PBEsol gives P substituting for Al at the Σ9 (221)[1-10] symmetric tilt grain boundary in CsCl-type RuAl (one solute atom per 0.80 nm²) (remark: not checked against measurements) a solute binding energy at the most stable site relative to a substitutional site in bulk RuAl, negative if bound of -0.59 eV. RPBE gives P substituting for Ru at the metastable form of the coincidence interface of RuAl(110) with O-terminated α-quartz SiO2(0001) (solute coverage 1 atom per 1.26 nm², 10:6 coincidence cell, 0° rotation, SiO2 strained 1.1% and -1%) (remark: not checked against measurements; an idealized interface, with no sites tried inside the SiO2; the partner has distorted; the clean interface may be only metastable; the host has moments that may be an artifact; the interface was relaxed in a higher electronic state) a solute binding energy at the most stable site relative to a substitutional site in bulk RuAl, negative if bound of -3.71 eV. RPBE gives Ru substituting for Al at the coincidence interface of RuAl(110) with Ti-terminated TiN(111) (one antisite atom per 1.64 nm², matched at 13:21 surface cells, rotated by 11.3°, TiN strained by 1.7% and -1.2%) (remark: not checked against measurements; an idealized interface, with no sites tried inside the TiN) a solute binding energy at the most stable site relative to a substitutional site in bulk RuAl, negative if bound of -0.61 eV.